Calculated properties

crystal; space group; system; functional; remark; energy of formation [eV per atom]
MnRh2O4; Fd-3m; -; TPSS; doubtful: it includes the strain energy of another functional's geometry; -0.98
orthorhombic Zr2LaNaO6; Pmma, orthorhombic; Pmma order with 33% unlike pairs; r2SCAN meta-GGA; -; -3.54
HfPdSe4; P2/m; -; rev-vdW-DF2; -; -0.74
cubic PtBaGe; P213, cubic; -; DFT (PBE); doubtful: it includes the strain energy of another functional's geometry; -0.88
luzonite AlGa3As4; P-43m; -; DFT (PBEsol); -; -0.34
tetragonal Ti5CN4; I4/m, tetragonal; -; revTPSS; doubtful: it includes the strain energy of another functional's geometry; -1.66
trigonal Y3C2I; P-3m1, trigonal; -; r2SCAN meta-GGA; -; -0.91
TaW; Cmmm; -; RPBE; doubtful: it includes the strain energy of another functional's geometry; -0.02
trigonal NiWMo; P3m1, trigonal; -; DFT-LDA; doubtful: it includes the strain energy of another functional's geometry; 0.28
rhombohedral AlGa4InP6; R3, rhombohedral; -; r²SCAN+D4; -; -0.51
tetragonal Al2AgCo; P4/mmm, tetragonal; -; r²SCAN+rVV10; -; -0.30
rhombohedral Sc3Y2N5; R-3m, rhombohedral; -; DFT (PBEsol); -; -1.96